TaPtZn2 [P4mm], (110) surface, 8.0 Å film | HSE06 | theoretical band gap: 0.00 eV
Hf3AuGa3 [C2/m] | PBEsol | theoretical band gap: 0.00 eV
Ta7V6(10-11) [No. 166], thickness t = 4.3 Å | HSE12 | theoretical band gap: 0.00 eV
TiTe4(110) [No. 124], thickness t = 13.7 Å | PBEsol | theoretical band gap: 0.00 eV